First-principles data

Calculations on Cu2Fe2Ge4O13 (P21/m) with r²SCAN+U yield an elastic constant C11 of 141 GPa, an elastic constant C12 of 55.4 GPa, an elastic constant C13 of 72.5 GPa, an elastic constant C22 of 114 GPa, an elastic constant C23 of 73.3 GPa and an elastic constant C33 of 287 GPa.
Calculations on MnFe₄B₂P (I4/mcm, #140) with r2SCAN yield an elastic constant C11 of 334 GPa, an elastic constant C12 of 104 GPa, an elastic constant C13 of 132 GPa, an elastic constant C33 of 334 GPa, an elastic constant C44 of 142 GPa and an elastic constant C66 of 118 GPa.